crystal & symmetry & system & functional & remark & result & experiment \\
\hline
hexagonal LaH2F & P6/mmm & uniaxial strain ∥ [11-20]: -2% & PBEsol & - & mean atomic volume 16.9 Å³ per atom & - \\
tetragonal Sc2CoNiO6 & P4mm & - & PBEsol & - & net spin moment 0.11 μB per atom & - \\
westerveldite (FeAs) & - & (001)-plane biaxial strain: -1.5% & PBEsol & - & largest local magnetic moment (spin contribution) 0.837 Bohr magnetons; mean in-plane stress (negative in compression) -4.897 GPa & unstrained FeAs (MnP type, Pnma): ordered moment 0.5 μB (for Fe, double-helical magnetic order) \\
hexagonal Au2MgInSn & P-6m2 & - & MACE-MPA-0 (machine-learned potential) & - & C44 18.86 GPa & - \\
rhombohedral Ge3Si3N8 & R3 & - & PET-OMAD-S (machine-learned potential) & - & bulk modulus B0 223 GPa & - \\
Ca2MgHgN2I2 & Cmm2 & - & PET-OMat-S (machine-learned potential) & - & formation enthalpy -0.68 eV per atom & - \\
tetragonal Pb2ScTaO6 & P4/mmm & - & PBE & doubtful & CBM effective mass 0.47 m_0 & - \\
tetragonal PbSrNb2O6 & P4/mmm & - & PBE & - & formation enthalpy -2.42 eV per atom & - \\
trigonal Mo2S2SeTe & P3m1 & (0001)-plane biaxial strain: -1.2% & HSE06 & - & calculated minimum direct band gap 0.883 eV & - \\
orthorhombic Sc2Se3 & Pnma & (100)-plane biaxial strain: +1% & r²SCAN & - & mean atomic volume 21.6 Å³ per atom & - \\
24R-SiC & - & - & LDA & - & CBM effective mass 0.45 m_0 & SiC (phase not stated): electron mass 0.6 m_e \\
hexagonal PbCaO2 & P-6m2 & - & MACE-MPA-0 (machine-learned potential) & - & mean atomic volume 16.2 Å³ per atom & - \\